{"compound": "CaScAsF2", "space_group": "P3m1, trigonal", "method": "r2SCAN", "integrated molar absorption coefficient of the strongest IR line [km/mol per formula unit]": 514, "total IR intensity per unit volume [km/mol per Å³]": 27.82, "fraction of the total IR intensity in the strongest line [%]": 22, "highest Γ-point phonon frequency without LO–TO splitting [cm-1]": 345}